First-principles data

gaseous Zr(NCO)(NMe2)3⁺, doublet, cation of: tris(dimethylamido)(isocyanato)zirconium
functional: ωB97X-D3(BJ)
shortest center-to-ligand Zr-N distance: 1.988 Å
longest Zr–N distance from the central atom to a ligand: 2.233 Å
minimum N-Zr-N angle: 96 °
max. bond angle N-Zr-N: 118 °